Ge3Si5 (Amm2), neutral Si vacancy (VSi) (site 1 of 4), 32-atom simulation cell | GFN1-xTB (tight binding) | calculated occupied-unoccupied gap 0.000 eV
Te2W, Bi replacing W (BiW) in a sheet, doped with 14.3% bismuth, biaxially strained in-plane by -0.75% | HSE06 (remark: doubtful: the step to a band edge, which was taken from another method's bands, may not hold here) | calculated occupied-unoccupied gap 0.000 eV
In2SeTe (R3m), Bi replacing Se (BiSe), 1/7 substitution | PBE+D3 | calculated occupied-unoccupied gap 0.000 eV
CdHgTe2 (P3m1), neutral H interstitial, 36-atom cell | r²SCAN | calculated occupied-unoccupied gap 0.000 eV
Pb4S2Se5Sn3 (C2) | PBE | calculated occupied-unoccupied gap 0.059 eV
Ga2AlPAs2 (P3m1), neutral Ga-on-As antisite (next to 4 Ga), 24-atom cell | PBE | calculated occupied-unoccupied gap 0.000 eV
BaMn2Sb2 (I4/mmm), La replacing Ba (LaBa), 1/5 substitution | PBEsol | calculated occupied-unoccupied gap 0.000 eV
Br3H2KO (Pc), neutral Br vacancy (VBr) (site 3 of 3), 28-atom simulation cell | HSE06@PBE | calculated occupied-unoccupied gap 2.026 eV | total magnetic moment per cell 1 μ_B | maximum local spin moment 0.323 μ_B
CdSb2Zr (P3m1), Cu replacing Cd (CuCd), 11.1% Cu-doped | PBE | calculated occupied-unoccupied gap 0.000 eV
Cu4HN (P-42m), neutral N vacancy (VN), biaxially strained by +1.2% in the (001) plane, cell of 24 atoms | LDA | calculated occupied-unoccupied gap 0.000 eV
SnGe2Si5 (R3m), neutral Si interstitial, 32-atom cell | PBE | calculated occupied-unoccupied gap 0.000 eV
Mg2SSe (R3m), neutral H interstitial defect (H(i)), 32-atom simulation cell | LDA | calculated occupied-unoccupied gap 0.357 eV
CuAu-ordered GaInSb2, neutral Sb antisite on the In site (SbIn), 32-atom simulation cell | LDA | calculated occupied-unoccupied gap 0.000 eV
alpha2-AlTi3, In replacing Al (InAl), 1/6 substitution | LDA | calculated occupied-unoccupied gap 0.000 eV
Hg2Te3Zn (P1), neutral Zn vacancy (VZn) (site 2 of 2), 24-atom simulation cell | PBEsol | calculated occupied-unoccupied gap 0.000 eV
Ge3Si (R-3m), As replacing Ge (AsGe) (site 2 of 3), +1% biaxial strain in the (0001) plane (cubic {111}), 1 in 24 substituted | PBE | calculated occupied-unoccupied gap 0.000 eV